According to HSE06, Cl substituting for O (site 1 of 3) in TiV$_{3}$O$_{8}$ (Cmmm, No. 65) (1 out of 16) has a net magnetic moment of the simulation cell (spin only) of 7 μB and a max. atomic spin moment m$_{s}$ of 1.079 μB.
At the PET-OMat-S (machine-learned potential) level, ScIn$_{2}$GaAl$_{2}$N$_{6}$ (Cm, No. 8) shows a polycrystalline transverse sound velocity of 3.683 km/s and a Debye temperature from elastic wave velocities of 518.8 K.
According to r2SCAN, a neutral N vacancy in θ-TaN (36-atom simulation cell) has an average DOS within approximately ±0.4 eV of the Fermi level of 0.212 states/eV per atom.
At the LDA level, the (0001) surface of beta-Si3N4 (P63/m) (5.9 Å film) (remark: doubtful: it includes the strain energy of another functional's geometry) shows a surface energy of 2.95 J/m2. When Si3N4 (phase not stated) is measured, the mean surface energy is 1.8 J/m² (clean powder surface).